(110) CaC4O4 surface (space group I41/amd), d_slab = 4.9 Å by HSE06 hybrid DFT → calculated E_g 5.3 eV
(001) InAs surface (space group P42/mnm), d_slab = 8.6 Å by HSE06 hybrid DFT → calculated E_g 1.3 eV [experiment: bulk InAs (cubic, F-43m): band gap = 0.36 eV (300 K)]
(110) AuAg4 surface (space group I4/m), d_slab = 4.5 Å by HSE06 hybrid DFT → calculated E_g 0.0 eV
Zr4GaSi, thin (101)-oriented layer, slab thickness of about 8 Å, indexed in the ordered cell, Ga atoms nearest the surface replaced with Al by DFT (PBEsol) → calculated E_g 0.0 eV
B2NAs (space group C2), atomically thin sheet, 1L by HSE06@PBE → calculated E_g 2.2 eV
KRhSe2 (space group C2/m) by r2SCAN meta-GGA → calculated E_g 1.1 eV
NiS2, thin (100)-oriented layer, thickness: approx. 9 Å by DFT (PBEsol) → calculated E_g 0.0 eV
Os2PO5 (space group I41/amd) by DFT (PBEsol) → calculated E_g 0.0 eV
(0001) MgNiO3 surface (space group R-3), d_slab = 18.0 Å by DFT-LDA (remark: doubtful: the cell may not be fully relaxed) → calculated E_g 0.8 eV
Ag2CdSnS3Se (space group Cm) by M06-2X → calculated E_g 3.7 eV
(100) Hf2Zn2Ga surface (space group P4/mbm), d_slab = 9.6 Å by r2SCAN meta-GGA → calculated E_g 0.0 eV
Ti3Ni, thin (001)-oriented layer, thickness: approx. 8 Å by HSE06 hybrid DFT → calculated E_g 0.0 eV
(010) SrLaAuSTe2 surface (space group Cmcm), d_slab = 7.2 Å by TM → calculated E_g 1.1 eV
RuCo2Ni2Al5 (space group Amm2), (010) surface, 4.0 Å film by DFT (PBEsol) → calculated E_g 0.0 eV
(100) MgPd2 surface (space group Pnma), d_slab = 10.9 Å by TM → calculated E_g 0.0 eV
SrMg2As2 (space group P-3m1), (10-11) surface, 13.5 Å film by HSE06 hybrid DFT → calculated E_g 2.1 eV
HfTa5W6 (space group Immm) by HISS → calculated E_g 0.0 eV
(100) Mg5LaY2 surface (space group I4/mmm), d_slab = 13.2 Å by HISS → calculated E_g 0.0 eV
(001) ScIrGa2 surface (space group P21/m), d_slab = 4.8 Å by r²SCAN+SOC → calculated E_g 0.0 eV
(010) Ba3MgGe2 surface (space group Ibam), d_slab = 23.0 Å by HSE06 hybrid DFT → calculated E_g 0.5 eV
Y3RuAu2 (space group P4/mmm), (101) surface, 9.9 Å film by DFT (PBEsol) → calculated E_g 0.0 eV
(100) Mg2CdZn2Se5 surface (space group Imm2), d_slab = 6.2 Å by HSE06 hybrid DFT → calculated E_g 3.0 eV
V2Pt3 (space group I4/mmm) by DFT (PBEsol) → calculated E_g 0.0 eV
Ni3Fe (space group P63/mmc) by HSE06 hybrid DFT → calculated E_g 0.0 eV
GaBP2 (space group Cmmm) by DFT (PBEsol) → calculated E_g 0.2 eV
CuIn2Se3Cl (space group Cm) by r²SCAN+D3(BJ)-ATM → calculated E_g 0.5 eV
(001) ZrCo4P2 surface (space group P42/mnm), d_slab = 5.2 Å by DFT (PBEsol) → calculated E_g 0.0 eV
SrCaSn, (110) film, about 11 Å thick by N12-SX → calculated E_g 0.8 eV
AgFeO2, thin (001)-oriented layer, slab thickness of about 10 Å, indexed in the ordered cell, Ag atoms nearest the surface replaced with Cu by HSE06 hybrid DFT → calculated E_g 0.0 eV
Mn2Fe3Co2, thin (110)-oriented layer, slab thickness of about 11 Å, indexed in the ordered cell, Co atoms nearest the surface replaced with Pt by r2SCAN meta-GGA → calculated E_g 0.0 eV
(001) KNaZnO2 surface (space group C2/c), d_slab = 4.4 Å by HSE12 → calculated E_g 3.4 eV
(11-20) ScAlN2 surface (space group P3m1), d_slab = 8.3 Å by DFT (PBEsol) → calculated E_g 2.4 eV